optB88-vdW on rev-vdW-DF2 geometries predicts that an ordered monolayer of the alcohol C12H26O (R-OH → RO* + ½ H2, R = dodecyl) on bare (110) surface of RuAl (remark: this kind of calculation missed its lab check; r2SCAN+rVV10's magnetism here may be an artefact) has an energetically most favorable coverage on a per-molecule basis (out of 3.19, 3.99 and 5.32) of 3.99 molecules/nm².
r2SCAN+rVV10 on rev-vdW-DF2 geometries predicts that an ordered monolayer of the phosphonic acid C6H7O3P (R-PO(OH)2 → RPO3H* + H*, R = phenyl, H* on a surface anion) on clean rutile GeO2(110) slab (remark: this kind of calculation missed its lab check; sensitive to the slab's thickness; at one density or more, not every molecule is bonded to the surface; at one density or more, protons moved, so the layer isn't quite the equation's product; at one density or more, a proton has passed between the heads, so the equation gives their average form) has an energetically most favorable coverage on a per-molecule basis (out of 2.8, 3.74 and 4.2) of 2.80 molecules/nm².
r2SCAN+rVV10 on rev-vdW-DF2 geometries predicts that an ordered monolayer of the thiol C10H5F17S (R-SH → RS* + H*, R = 1H,1H,2H,2H-perfluorodecyl, H* on a surface anion) on clean hexagonal La2O3(0001) slab (remark: this kind of calculation missed its lab check; at one density or more, includes a rearrangement of the surface) has an energetically most favorable coverage on a per-molecule basis (out of 2.49, 2.99 and 3.74) of 3.74 molecules/nm².
optB88-vdW on rev-vdW-DF2 geometries gives an ordered monolayer of the thiol C12H10S (R-SH → RS* + ½ H2, R = biphenyl-4-yl) on bare Ni(111) (remark: this kind of calculation missed its lab check) an energetically most favorable coverage on a per-molecule basis (out of 3.21, 3.85 and 4.81) of 3.21 molecules/nm².
BEEF-vdW on rev-vdW-DF2 geometries gives an ordered monolayer of the sulfonic acid C8H18O3S (R-SO3H → RSO3* + H*, R = octyl, H* on a surface anion) on clean rutile TiO2(110) slab (remark: this kind of calculation missed its lab check; sensitive to the slab's thickness; at one density or more, not every molecule is bonded to the surface; at one density or more, protons moved, so the layer isn't quite the equation's product) an energetically most favorable coverage on a per-molecule basis (out of 2.61, 3.49 and 5.23) of 2.61 molecules/nm².
rev-vdW-DF2 gives an ordered monolayer of the silanetriol C11H24O3Si (O-H* + R-Si(OH)3 → O-Si(OH)2R* + H2O, R = undec-10-enyl) on hydroxylated α-Al2O3(0001), with 15.3 bridging OH per nm² (remark: this kind of calculation missed its lab check; the silanes aren't cross-linked) a surface coverage giving the lowest energy per molecule, out of 3.41 and 5.11 of 3.41 molecules/nm².
BEEF-vdW on rev-vdW-DF2 geometries predicts that an ordered monolayer of the phosphonic acid C6H2F5O3P (R-PO(OH)2 → RPO3H* + ½ H2, R = pentafluorophenyl) on bare (110) surface of NiAl (remark: this kind of calculation missed its lab check) has an energetically most favorable coverage on a per-molecule basis (out of 2.89, 3.46 and 4.33) of 2.89 molecules/nm².
BEEF-vdW on rev-vdW-DF2 geometries gives an ordered monolayer of the thiol C12H26S (R-SH → RS* + H*, R = dodecyl, H* on a surface anion) on bare MgO(100) (remark: this kind of calculation missed its lab check; at one density or more, protons moved, so the layer isn't quite the equation's product) an energetically most favorable coverage on a per-molecule basis (out of 3.25, 3.79 and 4.55) of 3.79 molecules/nm².